Simulation summary

Compound & Space group & Functional & net magnetization [μB/atom] \\
\hline
monoclinic PdPtF8 & C2 & DFT-r2SCAN & 0.00 \\